Calculated properties

HSE06+BSE predicts that α-P3N5 (C2/c, monoclinic) has a binding energy of the lowest direct exciton of 0.633 eV, an energy of the lowest bright exciton of 4.743 eV and a refractive index at 589 nm with excitons of 1.992.
DFT-PBEsol predicts that Fe3Pt2Ni (C2/m) (at 9 GPa) has a computed band gap of 0.00 eV.
PET-OMat-S+D3(BJ) (machine-learned potential) predicts that Ge2 S3 Te1 (C2, monoclinic) has a volume of 25.7 Å³/atom.
DFT-PBEsol gives full-Heusler CrCo2Ge (-3% biaxial strain parallel to (110)) a density of states within about 0.2 eV of the Fermi level of 0.595 states/eV per atom, a mean Fermi velocity of 1.905 10⁵ m/s, a spin polarisation near the Fermi level of 91.86 %, a largest spin moment on one atom of 2.059 μB, a magnetocrystalline anisotropy (positive for an easy axis) of 0.004 meV/atom and a magnetocrystalline anisotropy per volume (positive for an easy axis) of 0.053 MJ/m³.